DFT results

Formula & System & Theory & Remark & Result \\
\hline
a-HfO$_2$ slab with 6.7 surface OH per nm² & reaction Si(nPr)Cl3 → Si(nPr)Cl2* + Cl* (Si(nPr)Cl3 = trichloro(propyl)silane), 1.19 nm² periodic slab, gas held at 10 Pa & transition-state theory on ωB97M-V//r2SCAN+rVV10 & r2SCAN+rVV10 missed its lab check on sticking probabilities; a lower path may exist; includes a rearrangement of the surface; one patch of a glass that a learned potential made; other bonds change too; with estimated vibrations & common logarithm of the forward reaction rate coefficient (per second, from the adsorbed state) at 250 °C 7.6 \\
Ru(0001) (clean surface) & reaction CoCp(CO)2 → C7H4CoO2* + H* (by C-H scission; CoCp(CO)2 = dicarbonyl(cyclopentadienyl)cobalt) at a full inhibitor layer of acetic acid (bound by AcOH → C2H3O2* + ½ H2; 7.6 per nm²), 1.57 nm² periodic slab, gas held at 10 Pa & transition-state theory on optB88-vdW//r2SCAN+rVV10 & not checked against measurements; a structure isn't fully relaxed; a surface atom is drawn up, over an unknown barrier; from a constrained structure, not a true saddle; the inhibitors move aside, over an unknown barrier; with estimated vibrations & common logarithm of the forward reaction rate coefficient (per second, from the adsorbed state) at 250 °C -46.1 \\
W(110) (clean surface) & reaction [C8H18O3P]H* + MoCl5 → [C8H18O3P]MoCl4* + HCl at a full inhibitor layer of octylphosphonic acid (bound by OctPO3H2 → PC8H18O3* + ½ H2; 5.4 per nm²), 1.48 nm² periodic slab, gas held at 10 Pa & transition-state theory on optB88-vdW//r2SCAN+rVV10 & not checked against measurements; each molecule is taken to wait as the bound ion; from a constrained structure, not a true saddle; the adsorbed precursor is ionized, so this holds only at about one per cell; with estimated vibrations & common logarithm of the forward reaction rate coefficient (per second, from the adsorbed state) at 400 °C -15.5 \\
methyl-functionalized amorphous SiO$_2$ (model of SiOCH) with 2.8 Si-CH$_3$/nm² and 1.4 OH/nm² & reaction O-[C3H9Si]* + AlH3(NMe3) → O-AlH2(NMe3)* + [C3H9Si]H (AlH3(NMe3) = trihydrido(trimethylamine)aluminium) at a full inhibitor layer of (dimethylamino)trimethylsilane (bound by SiMe3(NMe2) + H* → SiC3H9* + C2H7N; 0.7 per nm²), 1.45 nm² periodic slab, gas held at 10 Pa & transition-state theory on rev-vdW-DF2//r2SCAN+rVV10 & not checked against measurements; an unconfirmed saddle; one patch of a glass that a learned potential made; the slab may have a lower form; with estimated vibrations & common logarithm of the forward reaction rate coefficient (per second, from the adsorbed state) at 250 °C 1.7 \\